First-principles data

[r²SCAN] bismuth indium oxide (BiInO₄) [P2₁/c], (1 1 -1) facet: specific surface energy = 0.98 J m⁻²
[r²SCAN] Ce-Ni-Ga compound Ce₂NiGa₁₀ [I4/mmm], (1 0 7) facet: specific surface energy = 0.92 J m⁻²
[r2SCAN+rVV10] potassium silver tin telluride (K₂Ag₂SnTe₄) [Fmm2], (1 0 0) facet: specific surface energy = 0.30 J m⁻²
[r²SCAN] zirconium indium nitride (Zr₃InN) [Cmcm], (0 0 1) facet: specific surface energy = 1.80 J m⁻²
[r²SCAN] NiAs-type TiAs [P63/mmc], (10-12) surface: specific surface energy = 1.43 J m⁻²
[r²SCAN] (10-12)-oriented MgZn2-type ZrTc₂ surface: specific surface energy = 2.65 J m⁻²
[RPBE] palladium boride (Pd₅B₂) [C2/c], (1 0 0) facet: specific surface energy = 1.15 J m⁻²
[r2SCAN+rVV10] (1 1 1)-oriented SbTe₂F₆ surface [P-1]: specific surface energy = 0.13 J m⁻²
[r²SCAN] (1 1 0)-oriented tetragonal spinel lithium zinc niobate surface: specific surface energy = 0.89 J m⁻²
[r²SCAN] platinum silicide (PtSi₆₄) [R-3m], (02-21) facet: specific surface energy = 1.48 J m⁻²
[r²SCAN] titanium molybdenum silicide (Ti₂Mo₃Si₃) [I4/m], (4 1 1) facet: specific surface energy = 2.46 J m⁻²
[r2SCAN+rVV10] Cu2GaTe3 [Cc], (010) surface: specific surface energy = 0.57 J m⁻²